DFT results

DFT-HSE06 predicts that a sodium-for-zirconium substitution in ordered Hf0.5Zr0.5As0.5P0.5 (space group P6_3mc, No. 186) (1 in 8) has a DOS near EF (about ±0.4 eV) of 0.279 states/eV per atom.
SOGGA predicts that MnP-type palladium monogermanide(110) surface (space group Pnma, No. 62) (7.6 Å film) has a work function φ of 4.4 eV.
DFT (LDA) predicts that FeN2 (space group Pnnm) has a DOS near EF (about ±0.4 eV) of 0.904 states/eV per atom.
Stillinger-Weber (force field) gives ordered HgS0.5Se0.5 (space group I-42d, No. 122) (remark: without LO-TO splitting) a maximum zone-center phonon frequency (no LO-TO splitting) of 341 cm-1.
DFT-r2SCAN predicts that a neutral cadmium vacancy (site 5 of 6) in Cd6SSe4Te (space group Cm, No. 8) (36-atom cell) has an average outward breathing displacement of the defect's nearest neighbours of -0.176 Å and a greatest distance moved by any host atom of 0.201 Å.
DFT-r2SCAN predicts that Ni3Co (space group P6_3/mmc, No. 194) has a c13 of 133.2 GPa, a c33 of 379.8 GPa, a c44 of 67.00 GPa, a maximum atom-resolved spin moment of 2.075 Bohr magnetons, a ν_VRH of 0.329 and an aggregate compressional wave velocity VP of 6.032 km s⁻¹. In the lab, Ni3Co (Fm-3m) shows an ordered moment of 1.9 μB (for Co, neutron diffraction).
DFT-HSE06 gives ordered CdS0.5Se0.5 (space group I-42d, No. 122) an average volume per atom of 27 Å3/atom.
HISS gives D1a WNi4(101) surface (6.0 Å film) a DOS near EF (about ±0.2 eV) of 0.630 states/eV per atom.
DFT-PBEsol predicts that a barium-for-lanthanum substitution in lanthanum yttriate (space group P-6m2, No. 187) (1 in 6) has a calculated largest energy gap near the Fermi level of 2.052 eV and a calculated E_gap (HOMO-LUMO) of 0.000 eV.
PBEsol+D3(BJ) gives a (100) film of Mg3Si2 (about 8 Å thick, with Li for the outermost Mg) a work function φ of 3.7 eV.
DFT-PBEsol gives LiInSi2O6 pyroxene a ΔHf of -2.5 eV atom⁻¹.
HISS gives a sheet of CoSeBr (space group C2/m) (1 layer) a calculated Eg (direct) of 2.737 eV and a hole conductivity effective mass (directional harmonic mean) of 0.636 m₀.